First-principles data

Compound & Space group & System & Functional & Remark & Result \\
\hline
4H-silicon carbide & - & H–P defect pair (H_i–P_C), on the hexagonal site of C, net spin 0 μB at charge +2 and 1 μB at charge +1, in a metastable form at charge +2 & HISS & one charge is never the lowest (negative U); the pair isn't bound at some charges; the carrier changes its orbital on the way; one vibration describes it poorly; from an extrapolated curve; such barriers missed their lab check, and real ones can be far lower & non-radiative electron-capture barrier by Marcus theory, starting from charge state +2 0.12 eV; Marcus hole-capture barrier, q = +1 0.04 eV \\
InGaZnO4 (IGZO) & P2/m & O–Al defect pair (O_i–Al_Ga), with its cations ordered, net spin 0 μB at charge +2 and 1 μB at charge +1 & DD-r2SCAN & one vibration describes it poorly; the carrier changes its orbital on the way; from an extrapolated curve; such barriers missed their lab check, and real ones can be far lower & non-radiative electron-capture barrier by Marcus theory, starting from charge state +2 0.01 eV; Marcus hole-capture barrier, q = +1 0.54 eV \\
wurtzite GaN & P63mc & Ge on Ga's site next to a vacancy of N, net spin 0 μB at charge +2 and 1 μB at charge +1, in a metastable form at charge +1 & HISS & the pair isn't bound at some charges; such barriers missed their lab check, and real ones can be far lower & non-radiative electron-capture barrier by Marcus theory, starting from charge state +2 0.06 eV; classical hole trapping barrier from configuration-coordinate potential energy curves, defect charge +1 before capture 1.55 eV; Marcus hole-capture barrier, q = +1 1.07 eV \\
hexagonal lanthana & - & Sn dopant on a La site, net spin 1 μB at charge -2 and 0 μB at charge -3 & r2SCAN & one charge is never the lowest (negative U); the same atoms are lower as another defect; the host also self-traps holes; such barriers missed their lab check, and real ones can be far lower & Marcus hole-capture barrier, q = -3 2.06 eV \\
Cu2O (copper(I) oxide) & Pn-3m & Mg dopant on a Cu site, net spin 0 μB at charge +1 and 1 μB at charge 0 & HISS & it has rearranged away from the named sites; such barriers missed their lab check, and real ones can be far lower & non-radiative electron-capture barrier by Marcus theory, starting from charge state +1 0.20 eV \\
cubic boron arsenide & - & Sb dopant on a B site, net spin 0 μB at charge +2 and 1 μB at charge +1 & DD-r2SCAN & such barriers missed their lab check, and real ones can be far lower & non-radiative electron-capture barrier by Marcus theory, starting from charge state +2 1.84 eV; classical hole trapping barrier from configuration-coordinate potential energy curves, defect charge +1 before capture 1.99 eV; Marcus hole-capture barrier, q = +1 2.31 eV \\
diamond-cubic germanium & Fd-3m & P–vacancy pair (V_Ge–P_Ge), net spin 1 μB at charge 0 and 0 μB at charge -1 & HSE06 & the spin is unsure; depends on the cell's size; such barriers missed their lab check, and real ones can be far lower & Marcus hole-capture barrier, q = -1 0.01 eV \\
rock-salt magnesium oxide & - & Zn dopant on a Mg site, net spin 1 μB at charge +1 and 0 μB at charge 0 & HISS & from an extrapolated curve; such barriers missed their lab check, and real ones can be far lower & Marcus hole-capture barrier, q = 0 0.11 eV \\
α-aluminum oxide & - & Hg dopant on an Al site, net spin 0 μB at charge -1 and 1 μB at charge -2 & DD-r2SCAN & such barriers missed their lab check, and real ones can be far lower & non-radiative electron-capture barrier by Marcus theory, starting from charge state -1 0.01 eV \\
β-gallium(III) oxide & - & vacancy–S defect pair (V_O–S_O), on the O site with 3 Ga neighbours at a mean 1.91 Å and the O site with 4 Ga neighbours at a mean 2.01 Å, net spin 1 μB at charge +3 and 0 μB at charge +2 & HISS & one charge is never the lowest (negative U); the same atoms are lower as another defect; the pair isn't bound at some charges; such barriers missed their lab check, and real ones can be far lower & non-radiative electron-capture barrier by Marcus theory, starting from charge state +3 1.85 eV \\
diamond cubic silicon & - & C–Pt defect pair (C_i–Pt_Si), net spin 0 μB at charge 0 and 1 μB at charge -1, in a metastable form at charge -1 & DD-r2SCAN & the same atoms are lower as another defect; the spin is unsure; such barriers missed their lab check, and real ones can be far lower & non-radiative electron-capture barrier by Marcus theory, starting from charge state 0 0.68 eV; Marcus hole-capture barrier, q = -1 1.80 eV \\
monoclinic hafnia & P21/c & O–H defect pair (O_i–H_i), net spin 1 μB at charge -2 and 0 μB at charge -3, in a metastable form at charge -3 & DD-r2SCAN & one charge is never the lowest (negative U); the pair isn't bound at some charges; the carrier changes its orbital on the way; one vibration describes it poorly; the host also self-traps holes; from an extrapolated curve; such barriers missed their lab check, and real ones can be far lower & Marcus hole-capture barrier, q = -3 0.05 eV \\
monoclinic zirconium dioxide & - & C dopant on an O site, on the O site with 3 Zr neighbours at a mean 2.09 Å, net spin 0 μB at charge +6 and 1 μB at charge +5 & HISS & it has rearranged away from the named sites; one charge is never the lowest (negative U); an unsure charge correction; such barriers missed their lab check, and real ones can be far lower & non-radiative electron-capture barrier by Marcus theory, starting from charge state +6 0.04 eV \\
anatase titanium dioxide & I41/amd & Sc dopant on a Ti site, net spin 1 μB at charge 0 and 0 μB at charge -1 & DD-r2SCAN & the same atoms are lower as another defect; from an extrapolated curve; such barriers missed their lab check, and real ones can be far lower & non-radiative electron-capture barrier by Marcus theory, starting from charge state 0 0.48 eV \\
cubic Y2O3 & Ia-3 & N on O's site, net spin 1 μB at charge +4 and 2 μB at charge +3, in a metastable form at charge +3 & r2SCAN & it has rearranged away from the named sites; one charge is never the lowest (negative U); a lower electronic state was found; such barriers missed their lab check, and real ones can be far lower & non-radiative electron-capture barrier by Marcus theory, starting from charge state +4 0.62 eV \\
tetragonal STO & - & Mg dopant on a Ti site, net spin 1 μB at charge -1 and 0 μB at charge -2 & HSE06 & one charge is never the lowest (negative U); depends on the cell's size; may include a distortion of the host itself; from an extrapolated curve; such barriers missed their lab check, and real ones can be far lower & non-radiative electron-capture barrier by Marcus theory, starting from charge state -1 0.69 eV; classical hole trapping barrier from configuration-coordinate potential energy curves, defect charge -2 before capture 0.16 eV; Marcus hole-capture barrier, q = -2 0.19 eV \\
quartz (silica) & P3221 & Ag dopant on a Si site, net spin 1 μB at charge 0 and 0 μB at charge -1 & DD-r2SCAN & a lower electronic state was found; one vibration describes it poorly; such barriers missed their lab check, and real ones can be far lower & Marcus hole-capture barrier, q = -1 0.51 eV \\
HfZrO4 (HZO) & Pc & H–Mg defect pair (H_i–Mg_Hf), net spin 1 μB at charge 0 and 0 μB at charge -1, in a metastable form at charge -1 & HSE06 & one charge is never the lowest (negative U); from an extrapolated curve; such barriers missed their lab check, and real ones can be far lower & non-radiative electron-capture barrier by Marcus theory, starting from charge state 0 2.08 eV \\
bixbyite In2O3 & Ia-3 & Ir on In's site, on the In site with 6 O neighbours at a mean 2.18 Å, net spin 1 μB at charge +1 and 0 μB at charge 0 & HSE06 & the carrier changes its orbital on the way; the host also self-traps holes; such barriers missed their lab check, and real ones can be far lower & Marcus hole-capture barrier, q = 0 0.73 eV \\
zinc-blende AlAs & F-43m & vacancy of As, net spin 1 μB at charge +2 and 0 μB at charge +1 & HISS & one charge is never the lowest (negative U); other motions may carry the capture; such barriers missed their lab check, and real ones can be far lower & non-radiative electron-capture barrier by Marcus theory, starting from charge state +2 0.52 eV \\
zinc-blende gallium phosphide & - & As dopant on a Ga site, net spin 0 μB at charge 0 and 1 μB at charge -1 & HISS & other motions may carry the capture; from an extrapolated curve; such barriers missed their lab check, and real ones can be far lower & Marcus hole-capture barrier, q = -1 1.32 eV \\
c-boron nitride & - & Fe dopant on a B site, net spin 4 μB at charge +1 and 5 μB at charge 0, in a metastable form at charge +1 & DD-r2SCAN & a lower electronic state was found; such barriers missed their lab check, and real ones can be far lower & Marcus hole-capture barrier, q = 0 0.04 eV \\
zinc-blende SiGe & - & vacancy–P defect pair (V_Si–P_Ge), an ordered alloy, net spin 1 μB at charge 0 and 2 μB at charge -1 & DD-r2SCAN & the spin is unsure; such barriers missed their lab check, and real ones can be far lower & non-radiative electron-capture barrier by Marcus theory, starting from charge state 0 0.53 eV; Marcus hole-capture barrier, q = -1 0.15 eV \\
zinc-blende indium phosphide & F-43m & Pd dopant on an In site, net spin 3 μB at charge 0 and 2 μB at charge -1 & HSE06 & the spin is unsure; such barriers missed their lab check, and real ones can be far lower & non-radiative electron-capture barrier by Marcus theory, starting from charge state 0 0.37 eV; classical hole trapping barrier from configuration-coordinate potential energy curves, defect charge -1 before capture 0.51 eV; Marcus hole-capture barrier, q = -1 0.38 eV \\
C & Fd-3m & interstitial C next to interstitial H, net spin 0 μB at charge +1 and 1 μB at charge 0 & HSE06 & such barriers missed their lab check, and real ones can be far lower & Marcus hole-capture barrier, q = 0 2.23 eV \\
rutile SnO2 & P42/mnm & Cd on Sn's site, net spin 2 μB at charge 0 and 1 μB at charge -1 & DD-r2SCAN & such barriers missed their lab check, and real ones can be far lower & non-radiative electron-capture barrier by Marcus theory, starting from charge state 0 1.57 eV; classical hole trapping barrier from configuration-coordinate potential energy curves, defect charge -1 before capture 0.27 eV; Marcus hole-capture barrier, q = -1 0.23 eV \\
sinoite (disilicon dinitride oxide) & - & P dopant on a Si site, net spin 0 μB at charge -1 and 1 μB at charge -2 & HSE06 & it has rearranged away from the named sites; one charge is never the lowest (negative U); from an extrapolated curve; such barriers missed their lab check, and real ones can be far lower & non-radiative electron-capture barrier by Marcus theory, starting from charge state -1 0.43 eV \\